DFT results

* In2O3 (Cmc21), +1.5% biaxial strain in the (001) plane: DFT-PBEsol energy relative to the unstrained cell 2.716 meV/atom, mean in-plane stress, positive in tension 1.491 GPa
* hafnium germanate (Cmmm), biaxially strained by -2.4% in the (100) plane: MACE-MPA-0 (machine-learned potential) energy relative to the unstrained cell 19.80 meV/atom, mean in-plane stress, positive in tension -12.37 GPa
* Ga2NSb (P3m1), +1.5% [1-100]/[0001] shear strain: DFT (LDA) (remark: doubtful) energy relative to the unstrained cell 0.260 meV/atom
* 2H-cuprous aluminate (P6_3/mmc), biaxially strained by +0.5% in the (10-10) plane: SevenNet-0 (machine-learned potential) energy relative to the unstrained cell 0.701 meV/atom, mean in-plane stress, positive in tension 2.174 GPa
* Pt3SSe5 (P31m), +0.5% uniaxial deformation along [11-20]: rev-vdW-DF2 energy relative to the unstrained cell 0.204 meV/atom, uniaxial stress, positive in tension 0.563 GPa
* Au (Fm-3m), +2.4% uniaxial strain along [110], other dimensions held: r2SCAN+D3(BJ) (remark: doubtful: the k-mesh, or the interpolation on it, may be too coarse) energy relative to the unstrained cell 3.788 meV/atom, uniaxial stress, positive in tension 3.314 GPa
* In2Ga4Te3S3 (Cm), +6.75% shear strain between [010] and [001]: r2SCAN+D3(BJ) energy relative to the unstrained cell 4.151 meV/atom, shear stress 0.723 GPa
* RbVBr3 (P63/mmc), +0.75% uniaxial strain along [1-100]: MACE-MPA-0 (machine-learned potential) energy relative to the unstrained cell 0.133 meV/atom, uniaxial stress, positive in tension 0.171 GPa